First-principles data

amorphous Si₃N₄ with 4.3 NH₂ and 4.3 NH per 100 Å² of surface, reaction N-H* + Mo(PhEt)2 → N-Mo(PhEt)(PhEt·H)* (Mo(PhEt)2 = bis(ethylbenzene)molybdenum), 1.16 nm² cell by r²SCAN+rVV10 (remark: not checked against measurements; a structure isn't fully relaxed; its edge-sharing tetrahedra may be unusually reactive; one patch of a glass that a learned potential made; the slab has a lower form) => ΔE_r for forming the adsorbed products from the non-interacting reactants, with the surface annealed 0.19 eV
cleavage of chlorine from surface-bound SiCl₂I, with SiClI and Cl both staying adsorbed, on TaSi₂(101̄2) terminated by silicon by optB88-vdW//rev-vdW-DF2 (remark: not checked against measurements) => ΔE_rxn (species adsorbed separately) -0.07 eV
decomposition of surface-bound CH₃Cl to surface-bound CH₃ and chlorine adatom on Rh(111) by RPBE//rev-vdW-DF2 (remark: not checked against measurements) => ΔE_rxn (species adsorbed separately) -0.81 eV
dissociation step *CHNH → *CH + *NH on the (100) facet of TiN terminated by both N and Ti by RPBE//rev-vdW-DF2 (remark: not checked against measurements) => ΔE_rxn (species adsorbed separately) 1.18 eV
the reaction CH3F* → CH3* + F* on Ni/Si-terminated NiSi(111) by r²SCAN+rVV10//rev-vdW-DF2 (remark: not checked against measurements) => ΔE_rxn (species adsorbed separately) -3.46 eV
reaction HfI* → Hf* + I* on Si-terminated HfSi(210) (axes b < c < a) by r²SCAN+rVV10//rev-vdW-DF2 (remark: this method puts whole depositions too far uphill) => ΔE_rxn (species adsorbed separately) 1.16 eV
decomposition of surface-bound CH₃I to surface-bound CH₃ and iodine adatom on Mo(321) by r²SCAN+rVV10//rev-vdW-DF2 (remark: not checked against measurements) => ΔE_rxn (species adsorbed separately) -2.67 eV
reaction CH₂C(C)CH₂O* + O* → CH₂C(C)CHO* + OH* on the Ru(101̄5) surface by RPBE//rev-vdW-DF2 (remark: not checked against measurements) => ΔE_rxn (species adsorbed separately) 0.11 eV
the reaction Ru(dmbd)* → Ru* + dmbd* on Ru/Si-terminated CsCl-type RuSi(110), dmbd: 2,3-dimethylbutadiene by optB88-vdW//rev-vdW-DF2 (remark: this method puts whole depositions too far uphill) => ΔE_rxn (species adsorbed separately) 1.18 eV
transformation of surface-bound MoO₂(NH)Cl into surface-bound MoO₂(HCl)N on the Mo/N-terminated (001) facet of β-phase Mo₂N by RPBE//rev-vdW-DF2 (remark: this method puts whole depositions too far uphill; the program warned about an electronic state) => ΔE_rxn (species adsorbed separately) 1.94 eV
amorphous Ta2O5 with 4.7 OH per nm², reaction [C2H5O]* + HfCl4 → Cl* + [C2H5O]HfCl3 at a full inhibitor layer of ethanol (bound by EtOH + OH* → C2H5O* + H2O; 4.7 per nm²), 1.27 nm² cell by r²SCAN+rVV10 (remark: not checked against measurements; in the adsorbed product the ligand only bridges to the surface; one patch of a glass that a learned potential made; the slab has a lower form) => E(adsorbed products) − E(separated reactants) -1.19 eV
dissociation step *CH₂NH → *CH₂ + *NH on the (110) facet of CoAl terminated by both Al and Co by RPBE//rev-vdW-DF2 (remark: not checked against measurements) => ΔE_rxn (species adsorbed separately) -0.06 eV
dissociation step *SiH₂CH₂CHCH₂ → *CH₂CHCH₂ + *SiH₂ on the (100) facet of CoSi terminated by both Co and Si by r²SCAN+rVV10//rev-vdW-DF2 (remark: not checked against measurements; the slab's lower magnetic state isn't used) => ΔE_rxn (species adsorbed separately) 0.27 eV
CH₃NC(CH₂)NCH₂* decomposition to CH₃NCCH₂* + CH₂N* on an Si-terminated MnP-type RhSi(011) slab with axes labelled so that b < a < c by optB88-vdW//rev-vdW-DF2 (remark: not checked against measurements) => ΔE_rxn (species adsorbed separately) 0.01 eV
reaction Ir(CH₂CHCH₂)₂* + O* → Ir(CH₂CHCH₂)(CH₂CCH₂)* + OH* on the Ir(111) surface by RPBE//rev-vdW-DF2 (remark: this method puts whole depositions too far uphill) => ΔE_rxn (species adsorbed separately) -0.07 eV
Co(0001)-mediated cleavage BH₂N(C(CH₃)(NCH(CH₃)₂))(CH(CH₃)₂)_ads → iPr-amd_ads + BH₂_ads, iPr-amd: N,N'-diisopropylacetamidinate by r²SCAN+rVV10//rev-vdW-DF2 (remark: not checked against measurements) => ΔE_rxn (species adsorbed separately) 0.81 eV
reaction CpH* → (Cp)* + H* on Al/Ni-terminated NiAl(110) precovered with 6.4 Al(CH3) per nm², 0.94 nm² cell by optB88-vdW//rev-vdW-DF2 (remark: not checked against measurements) => ΔE_rxn (species adsorbed separately) 1.31 eV
bond scission in PF₂* yielding PF* + F* on hexagonal MoSi₂(101̄1) terminated by Si atoms by r²SCAN+rVV10//rev-vdW-DF2 (remark: not checked against measurements; the surface itself rearranges) => ΔE_rxn (species adsorbed separately) -0.31 eV
bare W(110), reaction [CH3O3S]* + HfCl4 → Cl* + [CH3O3S]HfCl3* at a full inhibitor layer of methanesulfonic acid (bound by MeSO3H → CH3SO3* + ½ H2; 6.1 per nm²), less one molecule per cell,, 1.48 nm² cell by optB88-vdW//r²SCAN+rVV10 (remark: not checked against measurements) => E(adsorbed products) − E(separated reactants) -0.70 eV
H-covered 4H-SiC(0001), reaction H* + H* → H2(g) (recombinative desorption) at two neighbouring top atoms (Si-H and Si-H), 0.98 nm² cell by RPBE//r²SCAN+rVV10 (remark: not checked against measurements; a structure isn't fully relaxed; its electronic state is in doubt) => energy of reaction to the adsorbed products (desorption not included) 2.88 eV, energy cost of desorbing the gaseous product from the surface -0.03 eV
dissociation step *CH₃CCHCCH₂ → *CH₃CCH + *CH₂C on the (110) facet of RhAl terminated by both Al and Rh by RPBE//rev-vdW-DF2 (remark: not checked against measurements) => ΔE_rxn (species adsorbed separately) 0.04 eV
porous OSG (SiCOH) network of composition Si₂₇C₁₈O₄₅H₅₄ with three Si atoms for every two methyl groups, reaction Si-O + HCl → Si-Cl + H-O of one molecule with one Si-O bond, at one 1.62 Å bond picked as typical, with the attacked Si bonded to 3 O and 1 C, and the leaving O to 2 Si at an angle of 150° to the bond by r²SCAN on r²SCAN+rVV10 geometries (remark: the same calculation in r2SCAN+rVV10 missed its lab check on reaction energies; the glass is a bond-switching model) => ΔE_r with respect to the isolated gas molecule and the empty glass host (exothermic if < 0) 0.62 eV
splitting of CH₃OH* into CH₃* and OH* on the C54-TiSi₂(111) surface with silicon as the outermost layer by RPBE//rev-vdW-DF2 (remark: not checked against measurements) => ΔE_rxn (species adsorbed separately) -1.16 eV
hydroxyl-terminated α-Al₂O₃(0001), 15.3 bridging OH per nm², reaction O-AlMe2* → O-Al(CH2)* + CH4 (hydrogen transfer between ligands; following O-H* + AlMe3 → O-AlMe2* + CH4; the grafted Al is bonded to one O and one OH of the surface), 1.37 nm² cell by r²SCAN+rVV10 (remark: not checked against measurements) => E_rxn to fully separated products 2.05 eV, energy of reaction to the adsorbed products (desorption not included) 1.85 eV, energy cost of desorbing the gaseous product from the surface 0.20 eV
Si(001)-(2×1):H surface, apart from the reacting sites, reaction GaCl3(g) → GaCl2* + Cl* (dissociative adsorption) at the two atoms of one dimer (bare Si and bare Si), 2.36 nm² cell by HSE06-D3(BJ)//r²SCAN+rVV10 (remark: not checked against measurements) => reaction energy from separated reactants to product -2.99 eV
amorphous phase of La₂Si₂O₇, reaction La-O + H2O → La-OH + H-O of one molecule with one La-O bond, at one 2.36 Å bond picked for a low product, with the attacked La bonded to 7 O, and the leaving O to 3 La at angles of 109° and 110° to the bond by r²SCAN on r²SCAN+rVV10 geometries (remark: the same calculation in r2SCAN+rVV10 missed its lab check on reaction energies; a learned potential made the glass; other bonds change too; the search is unsure in glasses with a metal; the molecule falls apart with no barrier; the attacked bond doesn't fully break) => ΔE_r with respect to the isolated gas molecule and the empty glass host (exothermic if < 0) -1.67 eV
SiCl₂SiCl₃(ads) → SiCl₃(ads) + SiCl₂(ads) on Mo₃Si(110) with Si termination by optB88-vdW//rev-vdW-DF2 (remark: not checked against measurements) => ΔE_rxn (species adsorbed separately) -0.53 eV
*AlHI → *AlI + *H on theta-CuAl₂(001) (Al-terminated) by r²SCAN+rVV10//rev-vdW-DF2 (remark: this method puts whole depositions too far uphill) => ΔE_rxn (species adsorbed separately) 0.34 eV
bare amorphous HfO2, reaction HfCl4 → HfCl3* + Cl*, 1.19 nm² cell by optB88-vdW//r²SCAN+rVV10 (remark: not checked against measurements; one patch of a glass that a learned potential made; other bonds change too) => E(adsorbed products) − E(separated reactants) -3.66 eV
the reaction Pt(CH3)* → Pt* + CH3* on Si-terminated PtSi(011) (axes b < a < c) by rev-vdW-DF2 (remark: this method puts whole depositions too far uphill) => ΔE_rxn (species adsorbed separately) -0.53 eV
the reaction Sc(CH3C(CH2)CH3)Cp2* → ScCp2* + CH3C(CH2)CH3* on Al/Sc-terminated Al3Sc(111) by r²SCAN+rVV10//rev-vdW-DF2 (remark: this method puts whole depositions too far uphill) => ΔE_rxn (species adsorbed separately) -0.60 eV
reaction SiH3I* → SiH2I* + H* on Si-terminated ZrSi2(021) (axes c < a < b) by RPBE//rev-vdW-DF2 (remark: not checked against measurements) => ΔE_rxn (species adsorbed separately) -1.12 eV